Computed values

Crystal & Space group & Case & Functional & Result \\
\hline
trigonal Ge$_{3}$Ga$_{3}$Sb$_{3}$SeS$_{2}$ & P31m, trigonal & +1% [11$\bar{2}$0] uniaxial strain & HSE06+D3(BJ) & calculated minimum direct band gap 0.696 eV; E(ε) − E(0) 0.664 meV/atom; longitudinal stress in uniaxial tension (+) or compression (−) 0.844 GPa \\
PtLiZn & I4mm & on the lattice of PtAuZn & DFT-PBEsol & resistivity–mean free path product in the basal plane 10.92 10⁻¹⁶ Ω m²; ρλ figure of merit for c-axis transport 17.10 10⁻¹⁶ Ω m² \\